## Fe [Im-3m], cleavage through a sheet of Sb on Fe sites in the (110) plane, 4.55 Sb per nm² or 1 per 4 primitive cells of the plane, neutral cell, cut between atomic planes 1.97 Å apart
r²SCAN+rVV10 on rescaled PBEsol geometries results
remark: not checked against measurements
ideal work of separation to form two relaxed surfaces: 4.13 J m-2

## tantalum(III) nitride (TaN) [Fm$\bar{3}$m, no. 225], cleavage fracture on (100) planes, cut between atomic planes 2.20 Å apart, with Ta and N outermost on both sides, reconstructed in a cell of 4.40 × 4.40 Å
r2SCAN meta-GGA results
remark: not checked against measurements; in r2SCAN the structure is unstable, or nearly so, even before it's strained; may depend on the slab's thickness; r2SCAN probably overstates the clean faces' magnetism
Griffith work of fracture after relaxation (both fracture surfaces together, lowest-energy structure identified by r2SCAN): 1.647 J m-2

## Co [P63/mmc], cleavage through a sheet of Zr on Co sites in the (0001) plane, 4.78 Zr per nm² or 1 per 4 primitive cells of the plane, neutral cell, cut between atomic planes 1.98 Å apart
GGA-PBEsol results
remark: not checked against measurements
ideal work of separation to form two relaxed surfaces: 4.15 J m-2

## elemental bismuth (Bi) [R$\bar{3}$m, no. 166], cleavage fracture on (01$\bar{1}$2) planes, A7 structure, cut between atomic planes 3.07 Å apart
PBEsol on rescaled r²SCAN geometries results
remark: not checked against measurements; may depend on the slab's thickness
relaxed W$_{sep}$ (1×1 cell, total for the two surfaces): 0.668 J m-2